First-principles data

PBEsol gives MoPdGe (P4/nmm) a near-Fermi-level density of states (DOS, window half-width ≈ 0.2 eV) of 0.638 states/eV per atom.
PBE predicts that discandium carbide (P-3m1, no. 164) has a near-Fermi-level density of states (DOS, window half-width ≈ 0.2 eV) of 0.899 states/eV per atom, a mean Fermi velocity ⟨v<sub>F</sub>⟩ of 2.088 10⁵ m/s, a mean ρ<sub>0</sub> × λ over crystal directions of 16.23 10⁻¹⁶ Ω m² and an in-plane ρλ product of 12.69 10⁻¹⁶ Ω m².
PBEsol predicts that MnFeCo<sub>3</sub>Ni<sub>3</sub> (R-3m, no. 166) has a cell volume per atom of 10.7 Å³ per atom.
r2SCAN gives quicksilver (P6/mmm, no. 191) (+0.8% uniaxial strain along [0001]) an average transverse strain of -0.193 %.
PBEsol gives a sheet of TaMoSe4 an average nearest-neighbor distance ⟨d<sub>NN</sub>⟩ of 2.543 angstrom, a thickness between the outermost atoms of 3.339 angstrom, a cell parameter a of 3.354 angstrom, a length of lattice vector b of 5.815 angstrom and an average distance from the Se site to its 3 nearest neighbors of 2.553 angstrom.
HSE06@PBE gives rock-salt barium monoselenide a computed minimum direct energy gap of 2.940 eV. As measured, it has a smallest direct gap of 3.66 eV (NaCl type, single crystal, 2 K, direct gap at X point).
PET-OMAD-S (machine-learned potential) predicts that YSc<sub>3</sub>Ga<sub>3</sub>N<sub>7</sub> (R3m, no. 160) (remark: without LO-TO splitting) has a highest-frequency Γ mode without LO–TO splitting of 652 cm^-1.
PET-MAD-S 1.6+D3(BJ) (machine-learned potential) gives W<sub>4</sub>S<sub>3</sub>Se<sub>5</sub> (P3m1, no. 156) (+2% biaxial strain in the (0001) plane) an energy difference ΔE with respect to the unstrained lattice of 12.72 meV/atom and a mean in-plane stress σ<sub>∥</sub> (positive = tensile) of 4.985 GPa.